At the r2SCAN+rVV10 level, the band of the rock of CH3 bonded to Si (18 modes per cell) on fully CH3-passivated Si(111) (one group on each first-layer atom) (cell area 1.2 nm²) (remark: not checked against measurements; this method's intensities are noisy on Si and Ge, and weak ones by twofold or more) shows an infrared intensity per cell for polarization perpendicular to the surface of 0.8 km/mol. According to r2SCAN+rVV10, the band of the antisymmetric Si-O stretch of O bonded to two Si (one mode per cell) at the reacting site after the step O-H* + SiMe2(NMe2)2 → O-SiMe2(NMe2)* + HNMe2 on α-cristobalite SiO2(101) slab bearing 4.9 single silanols (≡Si-OH) per square nanometer of surface (cell area 1.6 nm²) (remark: not checked against measurements; the product may have lower forms) has an infrared intensity per cell for polarization perpendicular to the surface of 270 km/mol.